Simulation summary

crystal & symmetry & functional & E$_f$ [eV per atom] \\
\hline
Li$_2$Ti$_2$VN$_5$ & Cm & r2SCAN meta-GGA & -1.33 \\
Y$_2$RuO$_7$ & P2$_1$ & r²SCAN+rVV10 & -2.36 \\
TiWN$_3$ & P4/nmm & r2SCAN meta-GGA & -0.89 \\
bismuth aluminum oxide BiAl₃O₆ & Cmc2₁, No. 36 & r²SCAN+rVV10 & -2.85 \\
BaSn2AsN & P21/c & r2SCAN meta-GGA & -0.30 \\
Sr$_4$SnO$_5$ & I4/mmm & r2SCAN meta-GGA & -2.36 \\
NiAs$_2$S$_4$ & Pnma & r²SCAN+rVV10 & -0.25 \\
CsFeMoO$_5$ & P2$_1$2$_1$2$_1$ & r2SCAN meta-GGA & -2.02 \\